Computed values

compound & symmetry & case & theory & remark & result \\
\hline
AlGaSb2 & P3m1, No. 156 & ε_[0001] = -1%, uniaxial & GLLB-SC & - & calculated smallest valence-to-conduction band gap at the same k-point 0.431 eV \\
Zn4Si & Cmmm, No. 65 & - & DFT-PBEsol & - & cell volume per atom 15.6 Å³/atom \\
In4Si3GeO14 & P1, No. 1 & - & r2SCAN+D3(BJ) & doubtful: the cell and its end members may not have kept one structure & enthalpy of mixing ΔH_mix from the P21/c end members In2Si2O7 and In2Ge2O7 4.150 meV atom⁻¹ \\
VHf2Se4Te2 & P3m1, No. 156 & - & optB88-vdW & - & N(E) within ~0.2 eV of EF 0.420 states/eV per atom; spin polarization ratio near the Fermi energy 61.72 %; max. atomic spin moment ms 1.396 Bohr magnetons \\
Ga4PBiSb2 & Pmm2, No. 25 & - & DFT-PBEsol & - & cell volume per atom 26.9 Å³/atom \\
TlAuYLi & F-43m, No. 216 & - & PET-OMat-S (machine-learned potential) & - & longitudinal sound velocity vl (polycrystalline) 3.338 km s⁻¹; transverse elastic wave velocity in the polycrystal 1.775 km s⁻¹; Debye temperature derived from elastic moduli 215.1 K \\
GaAuTiSc & P4mm, No. 99 & fixed ScTiIrGa cell & DFT-PBEsol & - & basal-plane resistivity due to electron-phonon scattering at 300 K 32.34 micro-ohm cm; e-ph resistivity at 300 K (I ∥ c) 50.90 micro-ohm cm; e-ph coupling constant 0.422; electronic MFP λe (T = 300 K) 3.555 nm \\
Pb3HgTe4 & Pm & - & GW (G₀W₀@PBEsol) & - & calculated VBM–CBM gap 1.01 eV \\
CuCrSe4 & P2/m, No. 10 & - & PBEsol+SOC & - & N(E) within ~0.4 eV of EF 0.356 states/eV per atom; max. atomic spin moment ms 2.739 Bohr magnetons; magnitude of the largest atomic orbital magnetic moment 0.015 Bohr magnetons \\
Cu2CdGeSe3Te & Cm & +1% uniaxial strain along [010] & DFT (r2SCAN) & - & min. optical phonon freq. at Γ (imag. as negative) 45.37 cm⁻¹ \\
MoTiSb & I4mm, No. 107 & - & vdW-DF3-opt2 & - & enthalpy of formation -0.15 eV per atom \\
GeC2O4 & C2/c, No. 15 & - & rev-vdW-DF2 & doubtful & conduction-band effective mass 4.06 m_e \\
YLa3O8 & Cm, No. 8 & - & vdW-DF-cx & doubtful: it includes the strain energy of another functional's geometry & enthalpy of formation -3.08 eV per atom \\
WTiSi3C5 & P3m1 & -2.4% uniaxial strain along [11-20] & DFT-PBEsol & without LO-TO splitting & top zone-centre optical mode 826 cm⁻¹ \\
Na2BaS2 & P-3m1 & - & WC & - & cell volume per atom 26.8 Å³/atom \\
CdZnSSe & P3m1 & - & r2SCAN+D3(BJ) & without LO-TO splitting & top zone-centre optical mode 336 cm⁻¹ \\